First-principles data

monoclinic ordered BaMg0.5Cd0.5ZnSe3 (C2/m), +0.8% biaxial strain parallel to (010); mBJ; calculated smallest direct gap 2.898 eV
tetragonal MoSc2Si5 (I4mm); HSE06 (remark: doubtful: it includes the strain energy of another functional's geometry); energy of formation -0.24 eV/atom